DFT results

Q: What does optB88-vdW//rev-vdW-DF2 give for dissociation of adsorbed SiI3OC(CH3)(CHC(CH3)(O)) into adsorbed acetylacetonate (acac) and adsorbed SiI3 on the Co/Si-terminated (100) surface of CoSi (acac: acetylacetonate) (remark: the same calculation in rev-vdW-DF2 missed its lab check; a lower, chelated state may have been missed; only an estimate, as no saddle converged; further bonds break past the saddle)?
A: The barrier height from the adsorbed reactant to the transition state is 0.60 eV.

Q: What does rev-vdW-DF2 give for the reaction SiFI* → SiF* + I* on Si-terminated tetragonal WSi2(112) (remark: not checked against measurements; the surface itself rearranges)?
A: The energy of reaction with all species adsorbed separately is -0.20 eV.

Task: estimate the HSE06 result for oxygen vacancy with incorporated fluorine near the interface of amorphous SiO2 on amorphous InGaZnO4, model 2 (0.5 Å from interface 1 on the amorphous InGaZnO4 side) (remark: one site in one model; shallow levels aren't counted).
Answer: stable defect charge from VBM to CBM of amorphous InGaZnO4 1 e

Task: estimate the r2SCAN result for monoclinic (P21/c) Hf0.5Zr0.5O2 with Er on 18.8% of the cation sites and compensating vacancies on 4.69% of the O sites (stress-free, one quasi-random Hf13Zr13Er6O61 cell).
Answer: ⟨ε^S⟩, static relative permittivity 17.9, minimum principal static dielectric constant (clamped, constant strain) 15.8, intermediate principal low-frequency dielectric constant at constant strain, ionic plus electronic 18.4 and maximum principal static dielectric constant, strain-clamped 19.4

Task: estimate the B3LYP-D4/C-PCM result for the aqueous cleavage of the Ge-H bond of GeH(GeH3)2-H (a cluster model of germanium) by OH⁻ with N(CH3)4⁺ (with 3 extra waters treated explicitly, 1 mol L⁻¹ preassembled etchant, direct pathway involving no adduct) (remark: this method missed its lab check; rough, as its top isn't a saddle; ωB97M-V's barriers for Ge and SiGe are far above those from measured etch rates).
Answer: free energy rise between the two structures that determine the ωB97M-V barrier (25 °C) 129.8 kJ mol⁻¹

Q: What does HSE06//r²SCAN+rVV10 give for pristine m-HfO2(-111) after substitution of S for 0.8 O/nm² (1.31 nm² supercell)?
A: The vacuum level shift relative to the unmodified surface, referenced to the electrostatic potential deep in the slab is 0.26 eV.

Q: What does LAK on r²SCAN geometries give for an O atom (bonded to 1 In and 3 Ga; 2.61 Å from the defect) at an O vacancy holding one H (charge -1; as H on metal; the missing O was bonded to 1 In and 2 Ga; nearest metals Ga at 1.8 Å, Ga at 1.8 Å, In at 2.1 Å, Ga at 3.6 Å and Ga at 3.6 Å) in amorphous mixed oxide of indium, gallium and zinc in the atomic proportions 2:3:1 (remark: such values missed their lab check; a learned potential made the glass; it may ionize in a larger cell; metals trap two of the electrons, and in HSE06 such forms are almost never as stable as charge +1)?
A: The electric quadrupole coupling constant C_Q of the O-17 nucleus is 1.68 MHz.

Q: What does r²SCAN+rVV10 give for a freestanding Hf0.5Zr0.5O2 membrane with (111) faces and 4 cation layers, derived from the polar oIII polymorph (Pca2_1) (polar axis along c, alternating Hf and Zr planes, 1 OH⁻ adsorbed on the positive surface and 1 H⁺ on the negative surface per 45 Å² cell) (remark: not checked against measurements; sensitive to the arrangement of H; the k-mesh can miss a band edge)?
A: The ionisation energy of the positively polarised face is 6.58 eV, the ionization energy (IE) at the face with negative polarization charge is 6.11 eV, the E_vac − E_CBM at the positive polar face is 2.38 eV, the P− surface electron affinity is 1.91 eV and the calculated energy gap (counting any surface states) is 4.20 eV.

Task: estimate the r2SCAN result for an In atom (bonded to 5 O; 3.62 Å from the defect) at an O vacancy holding one H (charge +1; as H on metal; the missing O was bonded to 3 In; nearest metals In at 2.0 Å, In at 2.1 Å, In at 2.8 Å, In at 3.3 Å and In at 3.7 Å) in amorphous indium zinc oxide with an atomic In:Zn ratio of 2:1 (remark: such values missed their lab check, which had only other elements; a learned potential made the glass).
Answer: ¹¹⁵In quadrupole coupling C_Q (eQV_zz/h) 249 MHz and quadrupolar asymmetry 0.82

Task: estimate the r²SCAN-D4//ωB97X-D3(BJ) result for dissociative ionization of gaseous Ti(SiH3)Cl3 by electron impact to give rearranged Ti(SiH3)Cl2⁺, neutral Cl and 2 outgoing electrons (remark: not checked against measurements).
Answer: 0 K thermochemical threshold energy 12.42 eV

Task: estimate the TASK on r²SCAN+rVV10 geometries result for a shorted MIM capacitor with a wurtzite AlN(0001) dielectric and Mo(110) electrodes (8 cation monolayers, single-domain state, abrupt contacts to body-centred cubic Mo strained onto the film) (remark: not checked against measurements).
Answer: out-of-plane E-field in the film (negative if depolarizing) 3.9 MV/cm

Q: What does r²SCAN with spin–orbit coupling give for Re2P (Pnma, no. 62) (r2SCAN-relaxed structure, b < a < c)?
A: The G/A (ballistic) across (111) is 0.529 ×10¹⁵ S/m².

Task: estimate the r²SCAN + transition-state theory with a kT/h prefactor result for a near-interface V_O at Si(001)/SiO2, interface model 2 (1.4 Å into the Si from interface 1, total charge 0, reaction: Si-Si + H2 → Si-H + H-Si) (remark: one path at one site in one model; may include a change elsewhere in the stack; not checked against measurements).
Answer: log10 k_−1 (k_−1 in s⁻¹, reverse step, ZPE-corrected) at 125 °C -8.5 and log10 k_−1 (k_−1 in s⁻¹, reverse step, ZPE-corrected) at 400 °C 0.5

Q: What does r²SCAN+rVV10 give for thiophene adsorbed on dried amorphous SiO2, with strained, exposed Si and 1.4 free OH per nm² (coverage 0.69 per nm², intact) (remark: one small patch, and a learned potential made the glass; the surface is metastable, as it has a lower form)?
A: The adsorbate charge state from Bader charge analysis (net charge, electron gain negative) is 0.05 e and the vacuum-level change caused by the adsorbate is -0.14 eV.

Task: estimate the RPBE result for (110)-oriented V (remark: the slab's magnetism may be an artefact).
Answer: work function φ 4.61 eV

Q: What does LAK on r²SCAN geometries give for an In atom (bonded to 6 O; 2.78 Å from the defect) at interstitial H (charge -1; as a hydroxyl; nearest metals Zn at 2.4 Å, In at 2.4 Å, In at 2.8 Å, Zn at 3.0 Å and In at 3.0 Å) in amorphous indium zinc oxide with an atomic In:Zn ratio of 1:2 (remark: such values missed their lab check, which had only other elements; a learned potential made the glass; it may ionize in a larger cell; metals trap two of the electrons, and in HSE06 such forms are almost never as stable as charge +1)?
A: The ¹¹⁵In quadrupole coupling C_Q (eQV_zz/h) is -147 MHz.